Calculated properties

gas-phase protolysis TiCpCl3 + HCOOH → Ti(HCOO)Cl3 + CpH; ωB97X-D3(BJ); length of the reacting Ti–C bond in the first reactant: 2.32 angstrom; MBO(Ti–C) for the reacting bond in the first reactant: 2.13; q_Hirshfeld(Ti) in the first reactant: 0.35 e; internuclear distance of the reacting H–O bond in the second reactant: 0.97 angstrom; Mayer bond order (MBO) of the reactive H–O bond in the second reactant: 0.95